Simulation summary

Si2H6 adsorbed on amorphous Si3N4 with 4.3 NH2 and 4.3 NH per nm² (undissociated, 0.86 molecules/nm²) was studied in RPBE-D3//r2SCAN+rVV10 (remark: not checked against measurements; one small patch, and a learned potential made the glass; the surface is metastable, as it has a lower form), where its Ead (negative values indicate attraction to the surface) equals -0.51 eV.
Within RPBE//rev-vdW-DF2, MoO2F(ads) on Mo(110) (remark: the same calculation in rev-vdW-DF2 missed its lab check) is found to have an adsorption energy, with more negative values meaning stronger binding of -3.82 eV and a formation energy w.r.t. Mo(s) + HF(g) + H2O(g) + H2(g) of -2.45 eV.
HfCp2Me2 adsorbed on dried amorphous SiO2, with strained, exposed Si and 1.4 free OH per nm² (undissociated, 0.69 molecules/nm²) was studied in HSE06-D3//r2SCAN+rVV10 (remark: the same calculation in r2SCAN+rVV10 missed its lab check; one small patch, and a learned potential made the glass; the surface is metastable, as it has a lower form; at best metastable, as a reacted form is lower in r2SCAN+rVV10), where its Ead (negative values indicate attraction to the surface) equals -1.44 eV.
Within RPA+rSE@PBEsol//r2SCAN+rVV10, acetic acid adsorbed on Si(111), with one H on each top Si atom (undissociated, 0.87 molecules/nm²) (remark: not checked against measurements; at best metastable, as a reacted form is lower in r2SCAN+rVV10) is found to have an Ead (negative values indicate attraction to the surface) of -0.23 eV.
LaCp3 adsorbed on hydroxylated α-Al2O3(0001), with 15.3 bridging OH per nm² (coverage 0.73 per nm², intact) was studied in HSE06-D3//r2SCAN+rVV10 (remark: not checked against measurements), where its Ead (negative values indicate attraction to the surface) equals -1.40 eV.
Within RPBE-D3//r2SCAN+rVV10, EtOH adsorbed on bare Si0.5Ge0.5(100), with buckled dimers (p(2×2)) (coverage 0.82 per nm², intact) (remark: the same calculation in r2SCAN+rVV10 missed its lab check; one random arrangement of the alloy) is found to have an Ead (negative values indicate attraction to the surface) of -0.87 eV.
Ru(EtCp)2 adsorbed on fluorinated monoclinic HfO2(-111), with 18.3 F per nm² (undissociated, 0.76 molecules/nm²) was studied in HSE06-D3//r2SCAN+rVV10 (remark: not checked against measurements; the surface is metastable, as it has a lower form; a bond of the surface opens), where its Ead (negative values indicate attraction to the surface) equals -0.89 eV.
Within vdW-DF2, RuCp2 adsorbed on Ru(0001), with a quarter layer of O in hcp hollows (2×2) (coverage 0.99 per nm², intact) (remark: not checked against measurements) is found to have an Ead (negative values indicate attraction to the surface) of -0.60 eV.